Calculated properties

gaseous RhHCl2⁻, doublet, anion of: dichlorohydridorhodium by ωB97X-D3(BJ) → zero-point energy E<sub>ZP</sub> 0.229 eV